Calculated properties

Q: What does PBEsol give for LaRu2Ge2N (Fmmm)?
A: The near-Fermi-level density of states (DOS, window half-width ≈ 0.4 eV) is 0.575 states/eV per atom and the ω_max(Γ) of the simulation cell is 809.2 cm⁻¹.

Task: estimate the HSE06 result for ordered Mg0.25Zn0.25Cd0.5Te (Pm).
Answer: calculated energy band gap 1.94 eV

Q: What does revTPSS give for YHBrI (P6_3mc) (+2% uniaxial strain along [0001], other dimensions held)?
A: The calculated direct band gap is 3.567 eV.

Q: What does r2SCAN give for ordered Cd0.25Zn0.25Hg0.5S0.25Te0.75 (Amm2) (-1.6% biaxial strain in the (001) plane)?
A: The volume per atom is 30.7 Å^3/atom.

Task: estimate the PBEsol result for Sc3As2S (Immm) (-1% biaxial strain in the (100) plane).
Answer: volume per atom 18.6 Å^3/atom

Q: What does HISS give for TaPd2 (Immm) (-0.75% uniaxial strain along [001]) (remark: doubtful: it relaxed to a cell whose proportions differ from the given one's by over 8%; without LO-TO splitting)?
A: The highest phonon wavenumber at q = 0 (without LO–TO splitting) is 221 cm⁻¹.

Q: What does MS-B86bl give for Ta3AlB8 (P6/mmm)?
A: The calculated energy band gap is 0.00 eV.

Q: What does HSE06+D3 give for VS2IBr (P-1) (on the lattice of NbS2IBr)?
A: The calculated energy band gap is 2.10 eV.

Q: What does r²SCANh+SOC give for ordered Ca2NCl0.5I0.5 (R-3m)?
A: The volume per atom is 20.8 Å^3/atom.

Q: What does r²SCAN-L give for BaPtZnAl2 (I4mm)?
A: The volume per atom is 21.8 Å^3/atom.

Task: estimate the LDA result for solid hydrogen peroxide (HO) (P41212) (+0.8% biaxial strain in the (110) plane).
Answer: calculated direct band gap 4.747 eV

Task: estimate the PET-OMat-S (machine-learned potential) result for B1 SrSe.
Answer: isotropic average of the lattice thermal conductivity tensor at 300 K 12.09 W/m·K and κl,avg (300 K, no isotope scattering) 12.80 W/m·K

Task: estimate the rVV10 result for LaIn2SbTe6 (Pm).
Answer: lowest optical-branch frequency at the BZ center (negative for an imaginary mode) 16.12 cm⁻¹

Task: estimate the HSE06 result for YScCdAg (F-43m) (remark: doubtful: it includes the strain energy of another functional's geometry).
Answer: formation energy per atom -0.32 eV atom⁻¹

Q: What does PBE0-1/3 give for ordered ZnSe0.2Te0.8 (I-4)?
A: The calculated energy band gap is 3.35 eV.

Q: What does PBEsol+SOC give for K2CuIrH6 (P-3m1) (-0.5% biaxial strain in the (0001) plane)?
A: The lowest optical-branch frequency at the BZ center (negative for an imaginary mode) is -38.58 cm⁻¹.

Q: What does HISS give for HfAu2 (P6/mmm) (on the lattice of HfCu2)?
A: The near-Fermi-level density of states (DOS, window half-width ≈ 0.2 eV) is 0.333 states/eV per atom and the Fermi velocity averaged over the Fermi surface is 7.454 10⁵ m/s.

Task: estimate the optB86b-vdW result for Sr2Ca3Bi2O2 (P-4m2).
Answer: formation energy per atom -1.89 eV atom⁻¹

Q: What does r2SCAN give for SrLa2Au (P4mm)?
A: The ρλ product along [001] is 25.60 10⁻¹⁶ Ω m².

Task: estimate the r2SCAN result for tetragonal SiS2 (I-42d) (+2.25% uniaxial strain along [110], other dimensions held).
Answer: strain-induced change in total energy 1.415 meV atom⁻¹ and uniaxial stress (tension positive) 0.996 GPa

Q: What does r²SCAN+SOC give for Ti2InC MAX phase (-2.25% uniaxial strain along [0001])?
A: The volume per atom is 14.8 Å^3/atom.

Q: What does PBE0 give for In5AlP4Sb2 (P3m1) (remark: doubtful: the run may have ended in a false, metastable or unconverged electronic or spin state)?
A: The calculated direct band gap is 0.397 eV.

Task: estimate the r2SCAN result for LaRu2GeP (I4mm).
Answer: near-Fermi-level density of states (DOS, window half-width ≈ 0.2 eV) 0.422 states/eV per atom

Q: What does HSE06 give for Cs2BaCaZnSe4 (Cm) (+3% biaxial strain in the (010) plane, other dimensions held)?
A: The calculated direct band gap is 2.518 eV.